compound; space group; system; functional; result
P4 Se3 Y8; C2/m; neutral missing Y atom (next to 3 P and 2 Se), 30-site supercell; DFT-r2SCAN; "mean radial displacement of the defect's first coordination shell (positive outward) 0.015 Å; largest host-atom relaxation distance 0.083 Å"
B4 Nb1 Ti2; Immm; neutral missing Ti atom, 35-site supercell; HISS; DOS within ~0.4 eV of EF 0.241 states/eV per atom